Calculated properties

Al3B5N8 in C2, under biaxial strain of -1.5% in the (100) plane | rev-vdW-DF2 | largest B–ligand distance in the first coordination shell: 1.544 angstrom | strain along the (100) plane normal: 1.755 %